First-principles data

w-AlN, Be–vacancy complex (Be_Al–V_N), charge +1, spin 1/2, about Cs symmetry, nucleus: Al with 3 N at 1.84 to 1.85 Å, with the most spin, mean of 2 alike by DD-PBE0 on HSE06 geometries → ²⁷Al CQ 21.5 MHz, spin-up minus spin-down electron count in the atom's Voronoi cell 0.244 electrons